Simulation summary

A neutral C-on-N antisite in Sc8CN3S3 (R-3m) (60-atom cell) was studied in r2SCAN meta-GGA, where its electronic DOS in a window of about ±0.4 eV centered on the Fermi energy equals 0.323 states/eV per atom. A neutral vacancy on the Mn sublattice (6-fold site) in cubic Mn7CdO12 (40-atom cell) was studied in r2SCAN meta-GGA, where its electronic DOS in a window of about ±0.4 eV centered on the Fermi energy equals 0.133 states/eV per atom, its near-E_F spin polarization equals 99.99 %, its net spin magnetic moment per cell equals 47 μB and its largest atomic spin magnetic moment equals 3.442 μB. The (101) surface of Ag5Cu4 (I4/mmm) (11.3 Å film) was studied in HSE06 hybrid DFT, where its electronic DOS in a window of about ±0.2 eV centered on the Fermi energy equals 0.244 states/eV per atom. tetragonal Pd9ZnBi2 (P4/mmm, tetragonal) was studied in optB88-vdW (remark: doubtful: it includes the strain energy of another functional's geometry), where its formation energy equals -0.17 eV per atom.